First-principles data

crystal	symmetry	experimental value	functional	result
BaLaSb2S6	P2_1/c	-	r2SCAN+rVV10	formation energy -1.37 eV/atom
Ba2CaInTe5	Cmc21	-	r2SCAN+rVV10	occupied Te 5s band center relative to the Fermi level -9.86 eV; n(Te 5p) per atom summed over filled states 4.9; occupied Te 5p band center relative to the Fermi level -1.31 eV
Ca2MgGe2	P4/mbm	-	r2SCAN	stiffness matrix element C11 86.6 GPa; stiffness matrix element C12 29.5 GPa; stiffness matrix element C13 33.1 GPa; stiffness matrix element C33 89.1 GPa; stiffness matrix element C44 42.4 GPa; stiffness matrix element C66 54.3 GPa
MnPt3O8	R-3m	-	r2SCAN+rVV10	hole eff. mass (ab plane) 3.8 m0; m_h* (∥ c) 21 m0
LaCu5	F-43m	-	r2SCAN	real dielectric function ε_1(633 nm) -0.65; imaginary permittivity ε″ at 633 nm 22
RbFe2Br8	C2/m	-	r2SCAN+U+rVV10	max. atomic-sphere spin moment m_s 3.83 Bohr magnetons
K2ThBr6	P2_1/c	-	r2SCAN+rVV10	E_hull 0.0 meV atom⁻¹; crystal binding energy relative to isolated atoms 3.90 eV/atom; theoretical density 4.10 g/cc; formation enthalpy with spin-orbit coupling -1.997 eV/atom
CsUI6	R-3	-	r2SCAN+U	E_hull 18 meV atom⁻¹; theoretical density 4.90 g/cc
V6GaP	Pm-3	-	r2SCAN	mean Bader basin volume V_Bader of V 11.4 Å^3; mean Bader basin volume V_Bader of Ga 16.5 Å^3; mean Bader basin volume V_Bader of P 17.5 Å^3
Hf4Pd7Ga6	Im-3m	-	r2SCAN	density of states at the Fermi level 0.48 per eV per atom
K2NHS2O6	C2/c	density 2.49 g/cm³ (monoclinic, single crystal)	r2SCAN	E_hull 55 meV atom⁻¹; crystal binding energy relative to isolated atoms 4.16 eV/atom; theoretical density 2.52 g/cc
Zr2Zn	I4/mcm	-	r2SCAN	mean atoms-in-molecules (AIM) charge on Zr 0.65 e; mean atoms-in-molecules (AIM) charge on Zn -1.20 e